First-principles data

- a-InGaZnO₄ model prepared by cooling at 270 K/ps, O atom (bonded to 1 In, 1 Ga and 1 Zn at 1.80 to 2.15 Å), undefected host, quenched structure no. 3: LAK on r2SCAN geometries (remark: such values missed their lab check; a learned potential made the glass) quadrupole coupling C_Q of ¹⁷O 5.23 MHz
- the reaction RhCp(CO)2(g) + 1/2 H2(g) → Rh(s) + CpH(g) + 2 CO(g): rev-vdW-DF2 (remark: this method missed its lab check, putting depositions too far uphill) electronic reaction energy 1.35 eV, reaction free energy with each gas at 1 bar (200 °C) 0.25 eV, reaction free energy with each gas at 1 bar (300 °C) 0.03 eV, reaction free energy with each gas at 1 bar (400 °C) -0.18 eV